Simulation summary

With r2SCAN+rVV10, we obtain for intermetallic LiRhZnSn (F4̄3m) a bulk modulus B of 120 GPa.

With r2SCAN+rVV10, we obtain for cesium gallium telluride (Cs₂Ga₂Te₅) (C2/c) a bulk modulus B of 14 GPa.

With DFT (r2SCAN), we obtain for sodium rhodium phosphide (NaRh₅P₃) (P4/nmm) a bulk modulus B of 128 GPa.

With DFT (LDA), we obtain for Sc6Nb21C26 (Fm-3m) a bulk modulus B of 292 GPa.